Calculated properties

1. α-Al2O3 in R-3c, Ca on Al's site next to Hf on Al's site, charge +1, spin 1/2, about C1 symmetry, nucleus: Al with 6 O at 1.84 to 1.97 Å, 1.87 Å from the atom with the most spin: DD-PBE0 on HSE06 geometries quadrupole coupling eQVzz/h of ²⁷Al 1.26 MHz, net spin on the atom (in its Voronoi cell) -0.005 electrons
2. AlN, complex of a Li dopant on an Al site and a Sc dopant on an Al site, charge 0, spin 1, about Cs symmetry, nucleus: Al with 4 N at 1.87 to 1.91 Å, 1.91 Å from the atom with the most spin, mean of 2 alike: PBEsol on HSE06 geometries quadrupole coupling eQVzz/h of ²⁷Al 4.80 MHz, net spin on the atom (in its Voronoi cell) 0.004 electrons